Q: What does GGA-PBEsol give for Ag₂Bi₂O₂SSe (P4mm, no. 99)?
A: The electron band mass is 0.18 m₀.

Task: estimate the GGA-PBEsol result for K₂Ca₂I₅Br (P1, no. 1).
Answer: electron band mass 0.32 m₀

Task: estimate the r²SCAN+D3(BJ)-ATM result for ScAgSe₂ (P4̄2₁m, no. 113).
Answer: electron band mass 1.12 m₀

Q: What does r²SCAN-L give for SiPtO₄ (P2/m, no. 10)?
A: The electron band mass is 0.72 m₀.

Q: What does r²SCAN give for ScNaTe₂ (R3m, no. 160)?
A: The electron band mass is 0.78 m₀.

Q: What does GGA-PBEsol give for Mg₃Zn₃Se₄Te₂ (P3m1, no. 156)?
A: The electron band mass is 0.15 m₀.

Q: What does vdW-DF-cx give for TlInF₂ (Imma, no. 74)?
A: The electron band mass is 0.34 m₀.

Task: estimate the mBJ result for In₂Ga₂AlN₅ (R3m, no. 160).
Answer: electron band mass 0.19 m₀

Q: What does DFT-LDA give for Li4NCl (R-3m) (-1% biaxial strain in the (0001) plane)?
A: The electron band mass is 0.41 m₀.

Task: estimate the r²SCAN result for Sr2ScAgF8 (I4/mmm).
Answer: electron band mass 0.75 m₀

Q: What does GGA-PBEsol give for SrZrPb₂O₇ (C2, no. 5)?
A: The electron band mass is 0.35 m₀.

Task: estimate the r²SCAN result for MgCd₂ZnTe₄ (R3m, no. 160).
Answer: electron band mass 0.12 m₀

Task: estimate the r²SCAN result for RbMgAsBr₆ (P312, no. 149).
Answer: electron band mass 1.67 m₀

Q: What does DFT-LDA give for AlVO₄ (F4̄3m, no. 216)?
A: The electron band mass is 3.03 m₀.

Task: estimate the MS-PBEl result for HfGe5N8 (I-4).
Answer: electron band mass 0.22 m₀

Task: estimate the r²SCAN+D3(BJ) result for IBr₃Cl₄ (Pm, no. 6) (remark: doubtful).
Answer: electron band mass 2.13 m₀